{"formula": "Mo(100) with one Mo atom 4.6 Å below the surface replaced by Nb", "xc": "rev-vdW-DF2", "perpendicular height of niobium measured from the outermost atoms of the clean surface [angstrom]": -4.59, "distance of Nb from the ideal lattice position [angstrom]": 0.01, "distance from the niobium atom to its nearest molybdenum neighbor [angstrom]": 2.73, "Bader effective charge of Nb [e]": 0.56, "largest atomic displacement in the host lattice [angstrom]": 0.02}